1. Ca₂MoO₆Zn [#14], at 600 K: DFT (r2SCAN) lattice heat conductivity 2.1 W m⁻¹ K⁻¹, κ_L (isotopically pure) 2.1 W m⁻¹ K⁻¹, polycrystalline lattice thermal conductivity (100 nm grain size) 1.9 W m⁻¹ K⁻¹, lattice thermal diffusivity 0.62 mm²/s, C_V per unit volume 3.35 MJ/(m³ K), heat-capacity-weighted mean anharmonic linewidth relative to frequency (%) 7.8